FeNi2Ge [Fm-3m] was studied in WC, where its net spin moment equals 0.79 μB/atom.
Within hybrid DFT (HSE06), BaCoCuIr [Cm, no. 8] is found to have a net spin moment of 0.61 μB/atom.
Fe2Zn2OTe3 [C222] was studied in optB86b-vdW, where its net spin moment equals 0.00 μB/atom.
Within r²SCAN+SOC, MnPtRhSc [F$\bar{4}$3m, no. 216] is found to have a net spin moment of 1.22 μB/atom.
Co$_{2}$Ge$_{3}$PtTi$_{3}$ [R32, no. 155] was studied in DFT (r2SCAN), where its net spin moment equals 0.27 μB/atom.
CrF$_{6}$Sb [R$\bar{3}$, no. 148] (+4.5% shear strain between [1-100] and [0001]) was studied in DFT (r2SCAN) (remark: doubtful: it relaxed to a cell whose proportions differ from the given one's by over 8%), where its net spin moment equals 0.38 μB/atom.
Mn$_{3}$Sn [Pm$\bar{3}$m, no. 221] was studied in DFT (r2SCAN) (remark: not the ground state), where its net spin moment equals 2.81 μB/atom.
LuMn$_{2}$O$_{6}$ [P$\bar{3}$1m, no. 162] was studied in optB88-vdW, where its net spin moment equals 0.56 μB/atom.
Within DFT (LDA), CoCuNi$_{2}$ [P4/mmm, no. 123] is found to have a net spin moment of 0.66 μB/atom.
Within DFT (r2SCAN), Co$_{3}$CuMnZr [R3m, no. 160] is found to have a net spin moment of 1.18 μB/atom.
Within hybrid DFT (HSE06), AuNb$_{2}$V [Ama2, no. 40] (on the lattice of Nb2VRh) is found to have a net spin moment of 0.36 μB/atom.
AuCoCu [P3m1, no. 156] (+3% biaxial strain in the (11-20) plane) was studied in HISS, where its net spin moment equals 0.67 μB/atom.
Ni$_{5}$Pt [Cmmm, no. 65] (on the lattice of CoNi5) was studied in DFT (r2SCAN), where its net spin moment equals 0.67 μB/atom.
Within rSCAN, MnAl2 [P4/mmm] (on the lattice of MnGa2) is found to have a net spin moment of 0.61 μB/atom.
In$_{2}$TiY$_{2}$ [Immm, no. 71] (on the lattice of Y2ScIn2) was studied in LDA (VWN), where its net spin moment equals 0.29 μB/atom.
Within DFT (r2SCAN), Hf$_{2}$RuV [P4/mmm, no. 123] (remark: not the ground state) is found to have a net spin moment of 0.70 μB/atom.